Simulation summary

gaseous Ru(allyl)Cl(CO)3 (name: (allyl)tricarbonylchlororuthenium) was studied in ωB97M-V//ωB97X-D3(BJ), where its contribution of ruthenium 4d atomic orbitals to the molecular orbital holding the excess electron in the rearranged anion equals 41 %, its contribution of carbon 2p atomic orbitals to the molecular orbital holding the excess electron in the rearranged anion equals 24 %, its contribution of carbon 2s atomic orbitals to the molecular orbital holding the excess electron in the rearranged anion equals 13 %, its contribution of oxygen 2p atomic orbitals to the molecular orbital holding the excess electron in the rearranged anion equals 8 %, its contribution of chlorine 3p atomic orbitals to the molecular orbital holding the excess electron in the rearranged anion equals 6 % and its weight of the added electron's orbital outside the occupied free-atom shells after rearrangement of the anion equals 7 %.